{"compound": "orthorhombic GeSi₉", "space_group": "#44", "method": "r²SCAN", "a-axis length [Å]": 3.862, "b lattice parameter [Å]": 19.30, "cell length c [Å]": 5.459, "density [g/cm3]": 2.656, "⟨d_NN⟩ [Å]": 2.357}
{"compound": "rhombohedral WNa₃O₃F₃", "space_group": "#146", "system": "+1.2% uniaxial deformation along [0001]", "method": "r²SCAN", "a-axis length [Å]": 5.576, "cell length c [Å]": 14.77, "density [g/cm3]": 4.481, "⟨d_NN⟩ [Å]": 2.027, "shortest center-to-vertex distance in the W coordination polyhedron [Å]": 1.771, "largest W–ligand distance in the first coordination shell [Å]": 1.771}
{"compound": "Ba3PtO4", "space_group": "I4/mmm", "system": "-0.5% biaxial strain in the (001) plane", "method": "r²SCAN", "a-axis length [Å]": 6.367, "cell length c [Å]": 7.134, "density [g/cm3]": 7.706, "⟨d_NN⟩ [Å]": 2.301, "shortest center-to-vertex distance in the Pt coordination polyhedron [Å]": 2.036, "largest Pt–ligand distance in the first coordination shell [Å]": 2.036}
{"compound": "D022 NbAl3", "space_group": "I4/mmm", "method": "r²SCAN", "a-axis length [Å]": 3.834, "cell length c [Å]": 8.578, "density [g/cm3]": 4.579, "⟨d_NN⟩ [Å]": 2.711, "experimental value": "a = 3.845, c = 8.601 Å (D0_22); NbAl3 (DO22, I4/mmm): density 4.5 g/cm³ (approximate)"}